Benchmark for stillwellite-type SrBPO5

Density. Calculations give 3.728 g/cm³ with HSE06 hybrid DFT and 3.747 g/cm³ with r2SCAN meta-GGA. Experiment gives 3.77 g/cm³ (trigonal, experimental density) and 3.699 g/cm³ (trigonal, X-ray density).